DFT results

crystal	space group	system	theory	result
Rb2Ni2MnSe4	Fmmm	-	r²SCAN+rVV10	volume 25 Å³/atom
LiCaFeF6	P-31c, no. 163	element: Li	r²SCAN+U	calculated band gap with all the Li removed 0.65 eV
NiSiS	P213	-	PBE	volume 14 Å³/atom
KCuMnF6	I-4m2	-	r2SCAN	magnetic moment 0.3 μB/atom
VBO4	I41/amd	-	r2SCAN	volume 8 Å³/atom
K3InBr4	Pm-3m, no. 221	-	r2SCAN	calculated band gap 2.3 eV
SrNiAl4Si2	P4/mmm	-	r2SCAN	volume 18 Å³/atom
Ti2RhIr	I4/mmm, no. 139	-	PBE	calculated band gap 0.0 eV
Fe3VO6	C2/m, no. 12	-	r²SCAN+U	magnetic moment 0.1 μB/atom
CsCuWSe4	Pma2, no. 28	-	HSE06	calculated band gap 1.8 eV
AgNiF3	I4/mcm, no. 140	-	r2SCAN	formation energy -1.8 eV/atom
Na2CuGaP2	Ibam, no. 72	-	r²SCAN+rVV10	formation energy -0.4 eV/atom